Ti(CH3)2* + H* → Ti(CH3)* + CH4* on the Si-terminated C49-TiSi2(021) surface (lattice parameters a < c < b) / harmonic transition-state theory on rev-vdW-DF2 (remark: this method missed its lab check on barriers; the barrier may be far too high, as the path may not begin at the reactant's lowest pose; the path may not begin at the reactant's pose) / log10 of the reverse reaction rate per site in s⁻¹ at unit coverages and 300 °C: 1.3
the reaction Si2H6* → SiH3SiH2* + H* on Co/Si-terminated CoSi2(110) / harmonic transition-state theory on rev-vdW-DF2 (remark: this method missed its lab check on barriers; a bond is so stretched that an adsorbate may be little more than its pieces; it probably has a faster way to split; no saddle was found on the path; a reactant or product has no intact minimum; further bonds break past the saddle) / log10 of the reverse reaction rate per site in s⁻¹ at unit coverages and 300 °C: -0.3
the reaction cyclo[CCCHCHCH]* → CCHCHCHC* on Mo(110) precovered with 10.7 O per nm², 1.12 nm² cell / harmonic transition-state theory on RPBE//rev-vdW-DF2 (remark: the layer rearranges into a higher form than its reference, and a lower one may exist; the layer has a lower arrangement that the search missed; the barrier may be far too high, as the path may not begin at the reactant's lowest pose) / lg(k_rev/s⁻¹) at 300 °C: 5.0
reaction Al(CH3CH(CH2)CH3)2(CH3)* → Al(CH3CH(CH2)CH3)2* + CH3* on Al-terminated Al3Ta(110) / harmonic transition-state theory on rev-vdW-DF2 (remark: this method missed its lab check on barriers) / log10 of the reverse reaction rate per site in s⁻¹ at unit coverages and 300 °C: 8.6 / log10 of the reaction probability per incident gas molecule at 300 °C: 0.0
decomposition of surface-bound Ta(CO)4 to surface-bound Ta(CO)3 and CO on silicon-terminated TaSi2(10-12) / harmonic transition-state theory on rev-vdW-DF2 (remark: this method missed its lab check on barriers; the barrier may be too low, as DFT didn't follow the whole path) / log10 of the reverse reaction rate per site in s⁻¹ at unit coverages and 300 °C: 3.9
reaction SiCl2N(C(CH3)(NCH3))(CH3)* → SiClN(C(CH3)(NCH3))(CH3)* + Cl* on Sc/Si-terminated ScSi(010) (axes c < a < b) / harmonic transition-state theory on RPBE//rev-vdW-DF2 (remark: the program warned about an electronic state) / log10 of the reverse reaction rate per site in s⁻¹ at unit coverages and 300 °C: 2.3
the reaction Ti(NH3)CpCl2* → Ti(HCl)(NH2)CpCl* on N/Ti-terminated TiN(100) / harmonic transition-state theory on optB88-vdW//rev-vdW-DF2 (remark: the same calculation in rev-vdW-DF2 missed its lab check on barriers; close to its periodic image, so may depend on the cell's size; only an estimate, as no saddle converged) / lg(k_rev/s⁻¹) at 300 °C: 1.5
bimolecular step Ti(CH3CH(CH2)CH3)Br3_ads + H_ads → TiBr3_ads + CH3CH(CH3)CH3_ads on the Al-terminated Al3Ti(110) slab / harmonic transition-state theory on r²SCAN+rVV10//rev-vdW-DF2 (remark: the same calculation in rev-vdW-DF2 missed its lab check on barriers; may include the slab's own magnetism; the program warned about an electronic state) / log10 of the reverse reaction rate per site in s⁻¹ at unit coverages and 300 °C: 0.6
Ti(CH3)Br3* → TiBr3* + CH3* on the Al-terminated γ-TiAl (110) surface / harmonic transition-state theory on r²SCAN+rVV10//rev-vdW-DF2 (remark: the same calculation in rev-vdW-DF2 missed its lab check on barriers; the energy of spin polarization is rev-vdW-DF2's; the slab's lower magnetic state isn't used) / log10 of the reverse reaction rate per site in s⁻¹ at unit coverages and 300 °C: 10.1
reaction cyclo[CCCHCHCH]* → CHCHCHCC* on Al-terminated θ-CuAl2(001) / harmonic transition-state theory on rev-vdW-DF2 (remark: this method missed its lab check on barriers) / lg(k_rev/s⁻¹) at 300 °C: 5.4
dissociation of adsorbed CH3C(CH3)NC into adsorbed CH3C(CH2)NC and H on Ni/Si-terminated NiSi(111) at a preadsorbed Si coverage of 13.0 nm⁻², in-plane cell area 1.16 nm² / harmonic transition-state theory on RPBE//rev-vdW-DF2 (remark: the surface itself rearranges) / log10 of the reverse reaction rate per site in s⁻¹ at unit coverages and 300 °C: 3.3
dissociation of SiH3F* into SiH2F* and H* on Si-terminated hexagonal MoSi2(10-11) / harmonic transition-state theory on optB88-vdW//rev-vdW-DF2 (remark: the same calculation in rev-vdW-DF2 missed its lab check on barriers; the surface itself rearranges; a pose with a barely broken bond is lower; the saddle is mainly another motion than the bond's breaking) / log10 of the reverse reaction rate per site in s⁻¹ at unit coverages and 300 °C: 4.7
dissociation step *CCH2CH2CCCH2CHC → *CCH2CH2C + *CCH2CHC on O/Ir(211) with 3.7 O atoms per nm² already on the surface, in-plane cell area 1.09 nm² / harmonic transition-state theory on RPBE//rev-vdW-DF2 / log10 of the reverse reaction rate per site in s⁻¹ at unit coverages and 300 °C: 3.5
the reaction cyclo[CH2CH2CH2CH2CH2]* → cyclo[CH2CH2CH2CH2CH]* + H* on Mo/N-terminated β-Mo2N(001) / harmonic transition-state theory on RPBE//rev-vdW-DF2 / log10 of the reverse reaction rate per site in s⁻¹ at unit coverages and 300 °C: 7.1 / log10 of the reaction probability per incident gas molecule at 300 °C: -13.3
reaction Ru(cod)(CO)3* + O* → Ru(CO)3* + cyclo[CH(O)CH2CH2CHCHCH2CH2CH]* on Ru(0001), cod: 1,5-cyclooctadiene / harmonic transition-state theory on optB88-vdW//rev-vdW-DF2 (remark: the same calculation in rev-vdW-DF2 missed its lab check on barriers; the barrier may be too low, as DFT didn't follow the whole path; a much lower path may exist; only an estimate, as no saddle converged) / log10 of the reverse reaction rate per site in s⁻¹ at unit coverages and 300 °C: -12.3
reaction TiCl4* + Si* → TiCl3* + SiCl* on Si-terminated TiSi(210) (axes b < c < a) / harmonic transition-state theory on optB88-vdW//rev-vdW-DF2 (remark: the same calculation in rev-vdW-DF2 missed its lab check on barriers) / log10 of the reverse reaction rate per site in s⁻¹ at unit coverages and 300 °C: 5.4